Simulation summary

We ran SOGGA on PtNi₂Co₈ (C2/m) (remark: doubtful: it includes the strain energy of another functional's geometry) and found that its energy of mixing from Co8Ni3 and Co8Pt3 in the C2/m structure is 7.561 meV/atom.